1. wurtzite gallium nitride [P6_3mc], Mn-Ca pair (Mn_Ga–Ca_Ga), charge -1, spin 2, about Cs symmetry, nucleus: Ga with 4 N at 1.94 to 1.95 Å, 3.14 Å from the atom with the most spin, mean of 2 alike: r²SCAN on HSE06 geometries CQ(⁶⁹Ga) -4.07 MHz, spin density integrated over the atom's Voronoi cell 0.010 electrons